r2SCAN+U predicts that Ba3Ti4O9 in C2 has a shortest Ti–O bond length of 1.96 Å and a shortest Ba–O bond length of 2.63 Å. r²SCAN gives ordered SrPt2Ge1.5Si0.5 in P-4m2 a shortest Pt–Ge bond length of 2.49 Å, a shortest Pt–Si bond length of 2.49 Å and a shortest Sr–Ge bond length of 3.31 Å. r²SCAN gives YAuAl2 in Cmcm a shortest Au–Al bond length of 2.65 Å and a shortest Y–Au bond length of 2.96 Å. r²SCAN gives SrPtSn3 in I4mm a shortest Pt–Sn bond length of 2.60 Å and a shortest Sr–Sn bond length of 3.55 Å. r²SCAN predicts that NbZn5 in Cmmm has a shortest Zn–Zn distance of 2.54 Å and a shortest Nb–Zn bond length of 2.71 Å. r2SCAN+rVV10 gives Zn2HfCl8 in C2/m a shortest Zn–Cl bond length of 2.26 Å and a shortest Hf–Cl bond length of 2.38 Å. r²SCAN predicts that Y3RuGa in Fmmm has a shortest Ga–Ga distance of 2.46 Å and a shortest Y–Ru bond length of 2.85 Å. r²SCAN gives Pd5Sn2 in Ibam a shortest Pd–Sn bond length of 2.67 Å. r²SCAN gives SrPtAgAl5 in Imm2 a shortest Pt–Al bond length of 2.41 Å, a shortest Ag–Al bond length of 2.48 Å and a shortest Sr–Ag bond length of 3.28 Å. r²SCAN gives La2Cu15Ag2 in R-3m a shortest Cu–Cu distance of 2.49 Å, a shortest Ag–Ag distance of 2.61 Å and a shortest La–Cu bond length of 3.09 Å. r²SCAN predicts that Sc2ZrRu in Immm has a shortest Sc–Ru bond length of 2.68 Å and a shortest Zr–Ru bond length of 2.92 Å. r2SCAN+U predicts that SrV2O(PO4)2 in Pnma has a shortest P–O bond length of 1.51 Å, a shortest V–O bond length of 1.88 Å and a shortest Sr–O bond length of 2.44 Å. r²SCAN predicts that SrAuIn5 in P4/mmm has a shortest Au–In bond length of 2.89 Å, a shortest In–In distance of 3.11 Å and a shortest Sr–In bond length of 3.35 Å. r²SCAN gives YPd5Sb in P4/mmm a shortest Pd–Sb bond length of 2.65 Å, a shortest Pd–Pd distance of 2.90 Å and a shortest Y–Pd bond length of 2.90 Å. r2SCAN+rVV10 predicts that CsNaP3 in Fmmm has a shortest P–P distance of 2.15 Å, a shortest Na–P bond length of 3.11 Å and a shortest Cs–P bond length of 3.55 Å. r2SCAN+U predicts that Ag3CoCl2F6 in P-1 has a shortest Co–F bond length of 1.81 Å, a shortest Ag–F bond length of 2.12 Å and a shortest Ag–Cl bond length of 2.44 Å.